DFT results

ordered In0.25Al0.75P [P-43m], nickel at an interstitial site (Ni_i), atomically ordered alloy
functional: r²SCAN with HSE06 band edges
remark: a lower state may be missing
lowest stable charge: 0.00 e